Computed values

r2SCANh+SOC predicts that SnSi4Ge4C (space group Cm) ((100) plane strained biaxially by +0.75%) has a strain energy per atom of 1.361 meV per atom and a mean in-plane stress σ∥ (positive = tensile) of 1.458 GPa.
Stillinger-Weber (force field) predicts that Hg3Zn3SSe5 (space group P3m1) (+2.4% biaxial strain in the (0001) plane) has a strain energy per atom of 10.10 meV per atom and a mean in-plane stress σ∥ (positive = tensile) of 2.676 GPa.
EAM (force field) gives Zr2CoNi (space group Amm2) (-2% uniaxial deformation along [001]) (remark: doubtful: it relaxed to a cell whose proportions differ from the given one's by over 8%) a strain energy per atom of 3.565 meV per atom and a tension-positive uniaxial stress of -3.647 GPa.
PBEsol predicts that Cd4ZnHgSe5Te (space group Cm) (+3% uniaxial strain along [001], other dimensions held) has a strain energy per atom of 4.937 meV per atom and a tension-positive uniaxial stress of 2.038 GPa.
r2SCAN+rVV10 gives GePb8C3 (space group P3m1) ((0001) plane strained biaxially by -1%) (remark: doubtful) a strain energy per atom of 2.022 meV per atom.
PET-OMat-S (machine-learned potential) gives USi3 (space group Pm-3m) (+1.5% biaxial strain in the (001) plane, other dimensions held) a strain energy per atom of 5.985 meV per atom and a mean in-plane stress σ∥ (positive = tensile) of 4.106 GPa.
r2SCAN+SOC gives CuAl2-type AgIn2 (-1.5% uniaxial deformation along [001]) (remark: doubtful: the k-mesh, or the interpolation on it, may be too coarse) a strain energy per atom of 1.115 meV per atom and a tension-positive uniaxial stress of -0.612 GPa.
r²SCAN gives Ag5FCl4 (space group I4/mmm) ((001) plane strained biaxially by -1.2%) a strain energy per atom of 1.321 meV per atom and a mean in-plane stress σ∥ (positive = tensile) of -0.730 GPa.
PET-OMAD-S (machine-learned potential) gives Hf2Ti2In (space group Pmmm) ((001) plane strained biaxially by +1%) a strain energy per atom of 1.758 meV per atom and a mean in-plane stress σ∥ (positive = tensile) of 1.450 GPa.
CHGNet 0.3.0 (machine-learned potential) predicts that ordered MgSe0.125Te0.875 (space group Pmm2) (+4.5% uniaxial deformation along [010]) has a strain energy per atom of 3.516 meV per atom and a tension-positive uniaxial stress of 0.693 GPa.
r²SCAN predicts that BaOsGeO6 (space group P312) (under +1.2% shear between [1-100] and [11-20]) has a strain energy per atom of 0.355 meV per atom and a τ of 0.665 GPa.
GFN1-xTB (tight binding) gives Ti3VN4 (space group Cmmm) ((001) plane strained biaxially by -1.5%) a strain energy per atom of 3.961 meV per atom and a mean in-plane stress σ∥ (positive = tensile) of -5.700 GPa.